Computed values

1. HfMnRuRh intermetallic (F-43m): r2SCAN average volume per atom 15.4 Å³/atom
2. FeBe3 intermetallic (P4/mmm), -1.6% [110] uniaxial strain: r2SCAN+SOC (remark: not the ground state) mean density of states in a window of roughly ±0.4 eV centred on EF 0.419 states/eV per atom, maximum site-projected spin moment 1.542 μB, maximum magnitude of the site-projected orbital moment 0.025 μB
3. 2H-zinc monosulfide, under biaxial strain of -1% in the (10-10) plane: LDA theoretical energy gap 1.99 eV [measured: unstrained ZnS (2H, P63mc): band gap = 3.91 eV (2 K, gap at Gamma)]
4. LaIrCo2 (R-3m), on the lattice of LaFeCo2: r2SCAN theoretical energy gap 0.00 eV
5. Li7TaO6 (R3), -2.25% biaxial strain in the (11-20) plane, other dimensions held: r2SCAN avg. NN distance rNN 1.878 angstrom, shortest O nearest-neighbour distance 1.816 angstrom, first-shell O bond distance (max.) 2.069 angstrom
6. In2Ga2AsP3 (P3m1): HSE06 theoretical energy gap 0.84 eV
7. L12 Pt3Ag, +1% [110] uniaxial strain: PBEsol average Fermi velocity 4.292 10⁵ m/s, E_strained − E_unstrained 0.850 meV/atom, uniaxial tensile stress (negative in compression) 1.756 GPa
8. hafnium titanium vanadium nitride HfTi4VN6 (P4/mmm): optB88-vdW mean density of states in a window of roughly ±0.4 eV centred on EF 0.527 states/eV per atom